Simulation summary

Calculations on rhombohedral ordered Ga0.5Al0.5P [R3m, rhombohedral] (R3m order with 12% unlike pairs) with DFT-PBE yield a volume of 20.9 Å³/atom.
Calculations on rhombohedral Zn2Cd2MgS5 [R3m, rhombohedral] (at 4 GPa) with WC yield a hole mass (harmonic mean over directions) of 0.464 m_e.